cubic Sc2O3, interstitial K (K_i) diffusion, path: the lowest for long-range travel, charge +1 / HSE (remark: a rival form or path lies close; not checked against measurements) / migration volume ΔVm = ∂Em/∂P 5.6 Å^3 / strain derivative of the migration barrier for biaxial strain in the (001) plane (tensile positive), minimum over orientations -174 meV/% / highest slope of migration energy vs. tensile biaxial strain in the (001) plane among hop orientations 12 meV/% / lowest (signed) strain coefficient of the migration energy among orientations, under uniaxial tension along [110] -96 meV/% / max. dE_m/dε over orientations (uniaxial stress ∥ [110], tensile ε > 0) 31 meV/%
anatase TiO2 [I41/amd], La migration by the interstitial mechanism, path: the lowest for long-range travel within one plane, charge +3 / r²SCAN (remark: a rival form or path lies close; energies and stresses disagree on it; not checked against measurements) / migration volume ΔVm = ∂Em/∂P -8.2 Å^3
hafnon (HfSiO4), interstitial Sb (Sb_i) diffusion, path: the lowest for long-range travel along one line, charge +3 / r²SCAN (remark: a rival form or path lies close; not checked against measurements) / migration volume ΔVm = ∂Em/∂P -2.7 Å^3 / rate of change of the diffusion barrier with equibiaxial tensile strain in the (001) plane 29 meV/% / strain coefficient of the migration energy under uniaxial tension along [100] 14 meV/%
rock-salt ZrN [Fm-3m], Nb migration by the vacancy mechanism, path: the lowest for long-range travel, on Zr's site, paired with a vacancy of Zr / r²SCAN (remark: a rival form or path lies close; not checked against measurements) / migration volume ΔVm = ∂Em/∂P 7.9 Å^3 / strain derivative of the migration barrier for biaxial strain in the (001) plane (tensile positive), minimum over orientations -350 meV/% / highest slope of migration energy vs. tensile biaxial strain in the (001) plane among hop orientations -132 meV/% / lowest (signed) strain coefficient of the migration energy among orientations, under uniaxial tension along [100] -144 meV/% / max. dE_m/dε over orientations (uniaxial stress ∥ [100], tensile ε > 0) 35 meV/%
C-type Y2O3, interstitial Mn (Mn_i) diffusion, path: the lowest for long-range travel, charge +2 / GGA-PBEsol (remark: a rival form or path lies close; not checked against measurements) / migration volume ΔVm = ∂Em/∂P -1.3 Å^3
rhombohedral perovskite LaAlO3, interstitial Br (Br_i) diffusion, path: the lowest for long-range travel, charge +1 / r²SCAN (remark: rough, as the host's stress is far from linear; a rival form or path lies close; an unconfirmed saddle; depends on the cell's size; not checked against measurements) / migration volume ΔVm = ∂Em/∂P -0.2 Å^3 / rate of change of the diffusion barrier with equibiaxial tensile strain in the (001) plane 164 meV/% / lowest (signed) strain coefficient of the migration energy among orientations, under uniaxial tension along [100] -27 meV/% / max. dE_m/dε over orientations (uniaxial stress ∥ [100], tensile ε > 0) 85 meV/%
wurtzite BeO [P6_3mc, No. 186], diffusion of the Ti_Be-Va_Be complex, path: the lowest for long-range travel within one plane, charge 0 / GGA-PBEsol (remark: a rival form or path lies close; not checked against measurements) / migration volume ΔVm = ∂Em/∂P 3.6 Å^3 / rate of change of the diffusion barrier with equibiaxial tensile strain in the (001) plane -221 meV/% / lowest (signed) strain coefficient of the migration energy among orientations, under uniaxial tension along [100] -154 meV/% / max. dE_m/dε over orientations (uniaxial stress ∥ [100], tensile ε > 0) -3 meV/%